Simulation summary

VS in Fm-3m by DFT (PBEsol) (remark: not the ground state) → near-Fermi-level density of states (DOS, window half-width ≈ 0.2 eV) 1.603 states/eV per atom, average Fermi velocity 2.643 10⁵ m/s, spin polarisation in the vicinity of the Fermi level 53.69 %, maximum spin magnetic moment on a single atom 1.480 μ_B, relative total energy (Pnma phase taken as zero) 424.6 meV/atom
Pb2SBr2 in R-3m by BEEF-vdW (remark: without LO-TO splitting) → highest Γ-point phonon frequency 204 cm^-1
CI3F in Pnma, 4.5 GPa by DFT-LDA (remark: doubtful) → CBM effective mass 1.28 m0
Cs2CuBrCl6 in I4/mmm, under +4.5% shear between [001] and [100] by r2SCAN meta-GGA → strain-induced change in total energy 0.859 meV/atom, shear stress 0.199 GPa